DFT results

As₂NiSrTi (I4̄m2) / HSE06 / E_f: -1.00 eV/atom
BiIr₂SbZr₂ (P4̄m2) / LDA / E_f: -0.84 eV/atom
In2Ge2Ga2Te3Se3 (Amm2) / PET-MAD-S 1.6 (machine-learned potential) / E_f: -0.27 eV/atom
AgAuLaPd (R3m) / SevenNet-l3i5 (machine-learned potential) / E_f: -0.62 eV/atom
Mg2SrWO6 (C2/m) / LDA / E_f: -2.90 eV/atom
VWIr2 (Cmmm) / GGA-PBEsol / E_f: -0.39 eV/atom
AlMg₂NbO₆ (R3) / RPA@r2SCAN (remark: doubtful: it includes the strain energy of another functional's geometry) / E_f: -3.04 eV/atom
Mo₂PtS₈Sn (P6̄m2) / rVV10 / E_f: -0.43 eV/atom
TiMo3Si2C6 (P3m1) / GGA-PBEsol / E_f: 0.23 eV/atom
Ca₂CuPd (Fm3̄m) / r²SCAN / E_f: -0.34 eV/atom
Al₄Cr₃Cu₄W (I4mm) / MACE-MPA-0 (machine-learned potential) / E_f: -0.12 eV/atom
WCo2 (Immm) / SevenNet-0 (machine-learned potential) / E_f: -0.11 eV/atom
Cd2SnGeP4 (I-4) / MS-B86bl (remark: doubtful: it includes the strain energy of another functional's geometry) / E_f: -0.08 eV/atom
Cl₄Cs₂Sr (I4/mmm) / PBEsol+D3(BJ) / E_f: -2.36 eV/atom
Fe₂La₂RuSi₆Y (C2/m) / PET-OMat-S (machine-learned potential) / E_f: -0.66 eV/atom
Ba₄SrTe₅ (I4/mmm) / PET-OMat-S (machine-learned potential) / E_f: -1.78 eV/atom
AgGaHf (P6̄m2) / PBEsol+SOC / E_f: -0.30 eV/atom
Ca₃F₃N (P2₁/m) / MS1 (remark: doubtful: it includes the strain energy of another functional's geometry) / E_f: -2.83 eV/atom
LiNaO₄S (I4̄) / MACE-MPA-0 (machine-learned potential) / E_f: -2.01 eV/atom
Au₄Ba₂GaIn₂Zn (C222) / r²SCAN / E_f: -0.59 eV/atom
AuClRb₂ (R3̄m) / GAM / E_f: -1.15 eV/atom
Co3Cd2B2 (Cmmm) / GGA-PBEsol / E_f: -0.03 eV/atom
AlBaGaSe₄ (P4/nbm) / GGA-PBEsol / E_f: -1.19 eV/atom
Zr4GeC2S (P-6m2) / r²SCAN / E_f: -1.26 eV/atom